Formula & Symmetry & Case & Method & Remark & Result \\
\hline
Mn2Co3Al & P-3m1 & - & r2SCAN & - & shear modulus 117 GPa; Young's modulus 294 GPa \\
Zr$_4$ON$_3$ & Cmmm & - & r2SCAN & - & density 7.25 g/cm³; energy above competing phases 78 meV/atom; cohesive energy 7.11 eV/atom; states at Fermi level 0.34 per eV per atom \\
HfIn$_4$C$_4$ & P-3m1 & (0001)-oriented surface & PBEsol & - & surface energy 0.37 J/m2 \\
Ag$_2$CdSiTe$_4$ & I-4 & (101)-oriented surface & r2SCAN+rVV10 & - & surface energy 0.38 J/m2 \\
SrGa(BO3)F2 & P-62c & - & HSE06 & - & theoretical least direct gap 7.39 eV \\
Li$_2$CdCl$_4$ & Imma & - & HSE06 & - & theoretical band gap 5.14 eV \\
CuMg$_2$AlSe$_4$ & I-42m & (103)-oriented surface & r2SCAN & - & surface energy 0.57 J/m2 \\
BaY6Mg2O12 & P-6 & (10-10) surface & r2SCAN & perhaps lowered by a distortion & surface energy 0.99 J/m2 \\
Ti$_3$Ge & Cmcm & - & r2SCAN & - & spin polarisation of the current, negative for the minority spin 0.00 %; lowest plasma frequency of any direction 1.65 eV; highest plasma frequency of any direction 1.87 eV; resistivity times mean free path 34.9 10⁻¹⁶ Ω m²; resistivity times mean free path, along the best axis 31.5 10⁻¹⁶ Ω m²; resistivity times mean free path, along the worst axis 41.3 10⁻¹⁶ Ω m² \\
HgCdTe$_2$ & R3m & - & r2SCAN+rVV10 & - & lattice thermal conductivity in its best direction at 300 K by the Boltzmann equation in r2SCAN 1.14 W/(m K) \\
Y$_3$AlO$_6$ & Cmc2$_1$ & - & Boltzmann equation in r2SCAN & - & share of the lattice thermal conductivity that is tunnelling between modes at 300 K by the Boltzmann equation in r2SCAN 8.48 %; mean width of the phonons, as a share of their frequency, at 300 K by the Boltzmann equation in r2SCAN 1.81 %; mean lattice thermal conductivity in r2SCAN at 300 K 5.3 W/(m K) \\
Co$_2$Ni$_2$Cu & P-3m1 & - & r2SCAN & - & volume 10.8 Å³/atom \\
Li$_2$HgTl & P4/mmm & - & r2SCAN+rVV10 & - & density 9.29 g/cm³; energy above competing phases 1 meV/atom; cohesive energy 1.90 eV/atom; states at Fermi level 0.31 per eV per atom \\
Ca$_3$Ga$_2$Sn$_2$GeO$_{12}$ & I4$_1$/acd & - & HSE06 & - & formation energy -2.30 eV/atom \\
Au$_3$Be$_4$ & I4/mmm & - & r2SCAN & - & volume 12.2 Å³/atom \\
CsYCdSe$_3$ & Cmcm & temperature: 600 & Boltzmann equation in r2SCAN+rVV10 & - & mean lattice thermal conductivity at 600 K by the Boltzmann equation in r2SCAN 0.69 W/(m K); lattice thermal conductivity in its worst direction at 600 K by the Boltzmann equation in r2SCAN 0.34 W/(m K); ratio of the best direction's lattice thermal conductivity to the worst's at 600 K by the Boltzmann equation in r2SCAN 2.87; mean width of the phonons, as a share of their frequency, at 600 K by the Boltzmann equation in r2SCAN 4.83 % \\
Cu6CoO8Cl & Fm-3m & - & r2SCAN+U & - & shear modulus 52 GPa; Young's modulus 142 GPa \\
Si$_2$Se & Cmcm & - & HSE06 & - & theoretical least direct gap 0.50 eV \\
Co$_3$NiSi$_8$ & Pm-3m & - & r2SCAN & - & shear modulus 86 GPa; Young's modulus 225 GPa \\
GeSi$_3$O$_8$ & Immm & - & HSE06 & - & theoretical least direct gap 6.05 eV \\
HfGeTe$_3$ & Pnma & - & HSE06 & - & theoretical least direct gap 0.59 eV \\
L12 TiIr$_3$ & Pm-3m & - & r2SCAN & - & density 18.17 g/cm³; energy above competing phases -109 meV/atom; cohesive energy 7.27 eV/atom; states at Fermi level 0.67 per eV per atom \\
Al$_2$Si$_2$O$_7$ & C2/c & - & r2SCAN, quasi-harmonic to first order & - & mean linear thermal expansion at 300 K by r2SCAN 2.1 10⁻⁶/K; mean linear thermal expansion from 300 to 1000 K by r2SCAN 3.7 10⁻⁶/K; mean Grüneisen parameter at 300 K by r2SCAN 0.37; thermal pressure coefficient at 300 K by r2SCAN 0.87 MPa/K; thermal expansion along a at 300 K by r2SCAN 2.3 10⁻⁶/K; thermal expansion along b at 300 K by r2SCAN 2.8 10⁻⁶/K \\
Cu11V6O26 & P-1 & - & Boltzmann equation in r2SCAN+U & without scattering by spins & ratio of the best direction's lattice thermal conductivity to the worst's at 300 K by the Boltzmann equation in r2SCAN+U 1.70; lattice thermal conductivity in its worst direction at 300 K by the Boltzmann equation in r2SCAN+U 1.45 W/(m K); mean lattice thermal conductivity in r2SCAN+U at 300 K 1.97 W/(m K) \\